BEEF-vdW run on NiSrH6 (R-3m), (11-20) surface plane, 7.0 Å film finished: IP = 5.8 eV
HSE06 run on HfZrS4, neutral Zr vacancy in a sheet, 24-atom cell finished: theoretical largest eigenvalue gap in the neighborhood of the Fermi level = 2.050 eV, theoretical gap between the highest occupied and lowest unoccupied levels = 2.050 eV
r2SCAN+rVV10+SOC run on ZnRh2LaSi (P4/nmm), neutral Si vacancy defect, 30-atom cell finished: DOS within ~0.4 eV of EF = 0.418 states/eV per atom
r2SCAN run on ZrIrSn (Pnma) finished: calculated density = 11.33 g/cc, average nearest-neighbor distance = 2.733 Å, a = 6.993 Å, b-axis lattice constant = 4.288 Å, lattice parameter c = 7.864 Å, mean interatomic distance between zirconium and its 8 nearest neighbouring atoms = 2.960 Å
HSE06 run on VNb2Ta3C6 (P3m1), substitutional Sc impurity at the Ta site (site 2 of 3), 1 in 12 (remark: doubtful: the cells may differ in a second way, such as a distortion that only some of them made, so their differences needn't come from the stated change) finished: ΔE_sub = -0.9 eV
PET-MAD-S 1.6 (machine-learned potential) run on Mg2Rh3In (P4/mmm), (110) surface, 8.9 Å film finished: surface energy = 1.7 J/m2
AM05 run on SrCl4 (P-1), substitutional Te impurity at the Cl site (site 3 of 4), 1 in 24 finished: theoretical largest eigenvalue gap in the neighborhood of the Fermi level = 0.952 eV, theoretical gap between the highest occupied and lowest unoccupied levels = 0.329 eV
HSE06 run on ZnPtSr (P-6m2), (11-20) surface plane, 4.3 Å film (remark: doubtful: it includes the strain energy of another functional's geometry) finished: surface energy = 0.7 J/m2
PBEsol run on NiBi (Cmcm), (100) surface, 7.4 Å film finished: DOS within ~0.2 eV of EF = 0.794 states/eV per atom
MS0 run on AlGaInScO6 (R3) finished: E_form = -2.6 eV per atom
r2SCAN+rVV10 run on ZnCa (Pm-3m), (110) surface plane, 5.1 Å film finished: DOS within ~0.2 eV of EF = 0.716 states/eV per atom
PET-OMAD-S (machine-learned potential) run on Ta2MoN3 (P-6m2), P substituting for N (next to 6 Ta), 1 in 12 finished: ΔE_sub = 3.1 eV
r2SCAN run on Sr2ZrMnO6 (Fm-3m) (remark: not the ground state) finished: a = 7.913 Å [measured: a = 7.84 Å (double perovskite)]
LDA run on rock-salt InAs (Fm-3m) (remark: doubtful) finished: DOS within ~0.4 eV of EF = 0.556 states/eV per atom
vdW-DF-C09 run on Sr3YZn4 (P4/mmm), (110) surface, 13.2 Å film (remark: doubtful: it includes the strain energy of another functional's geometry) finished: surface energy = 1.1 J/m2
r2SCAN run on Fe2CoPt3Ni2 (Pmmm), Ru substituting for Fe, 1 in 8 finished: ΔE_sub = 1.1 eV
HSE06 run on ordered GeSe0.25Te0.75 (Cm) finished: theoretical largest eigenvalue gap in the neighborhood of the Fermi level = 0.694 eV, theoretical gap between the highest occupied and lowest unoccupied levels = 0.694 eV
PBEsol+DMFT run on PdCo3 (I4/mmm), (100) surface plane, 5.4 Å film finished: largest paramagnetic-state d-shell local moment at long times = 1.877 μ_B, instantaneous d-shell moment (maximum over sites) = 1.963 μ_B
WC run on GaHf6Sb2 (P-62m), substitutional Bi impurity at the Sb site, 1 in 6 finished: DOS within ~0.4 eV of EF = 0.406 states/eV per atom
EV93 run on Au6Ag5Sn (C2/m), (010) surface, 13.1 Å film finished: electron work function = 3.8 eV
HSE06 run on Co6ScGe4Si2 (P6/mmm), (10-11) surface plane, 7.4 Å film finished: electron work function = 5.0 eV
PBEsol run on La2Pd2Ge (P4/mbm) finished: frequency of the lowest Γ-point optical mode (negative values denote imaginary frequencies) = 28.75 cm-1
r2SCAN+D3(BJ) run on PtSnSSe3 (P3m1), neutral H interstitial defect, 24-atom cell finished: DOS within ~0.4 eV of EF = 0.264 states/eV per atom
HSE06 run on WNbCu6Te8 (P-4m2), neutral Cu-on-Te antisite (next to 3 Cu and 1 W), 32-atom cell finished: DOS within ~0.4 eV of EF = 0.164 states/eV per atom
PBE0 run on ordered Cd0.875Hg0.125Se (P3m1) finished: theoretical largest eigenvalue gap in the neighborhood of the Fermi level = 1.767 eV, theoretical gap between the highest occupied and lowest unoccupied levels = 1.767 eV
WC run on full-Heusler Pd2MgSb, (110) surface plane, 6.8 Å film finished: theoretical energy gap = 0.0 eV
r2SCAN+rVV10 run on Ni3Pt2Fe3Mn2 (P4mm), (110) surface plane, 3.7 Å film (remark: not the ground state; doubtful) finished: spin polarization near EF = -56.74 %
r2SCAN run on SiC2N4 (Pn-3m), substitutional Pt impurity at the Si site, 1 in 8 finished: ΔE_sub = 9.4 eV
mBEEF run on MoYN3 (P21/m), (110) surface plane, 6.0 Å film finished: theoretical minimum vertical band gap = 1.947 eV
PBEsol run on WTaN (P4/nmm) finished: volume per atom = 12 Å³ per atom
HSE06 run on BaTiO3 (C2221) finished: theoretical largest eigenvalue gap in the neighborhood of the Fermi level = 3.629 eV, theoretical gap between the highest occupied and lowest unoccupied levels = 3.629 eV [measured: BaTiO3 (perovskite, P4mm): band gap = 3.3 eV (approximate)]
PBEsol run on copper germanium sulfide (Imm2), substitutional Be impurity at the Ge site, 1 in 5 finished: DOS within ~0.4 eV of EF = 0.295 states/eV per atom